DFT results

| compound | symmetry | case | theory | remark | Hall carrier concentration nH at 295 K (from the magnitude of the mean RH) [×10²² cm⁻³] | Hall mobility at 295 K divided by the mean free path in nm [cm²/(V s)] |
|---|---|---|---|---|---|---|
| C15 RbBi₂ | - | at the r2SCAN equilibrium geometry | LAK + Boltzmann transport with a constant mean free path | the same calculation in r2SCAN missed its lab check; without dispersion, so weakly bound layers or chains may lie too far apart | 11.4 | 0.378 |
| monoclinic CoSb2 | P21/c | r2SCAN structure, axes b < a < c | PBEsol + Boltzmann transport with a constant mean free path | the same calculation in r2SCAN missed its lab check | 0.507 | 1.31 |
| SnNb₃S₆ | No. 182 | at the r2SCAN equilibrium geometry | r2SCAN + Boltzmann transport with a constant mean free path | this method missed its lab check; so anisotropic that a polycrystal's value can lie far from the mean | 0.582 | 2.89 |
| C14 Laves phase Mg₂Cu₃Si | - | at the r2SCAN equilibrium geometry | PBEsol + Boltzmann transport with a constant mean free path | the same calculation in r2SCAN missed its lab check; so anisotropic that a polycrystal's value can lie far from the mean | 4.86 | 0.883 |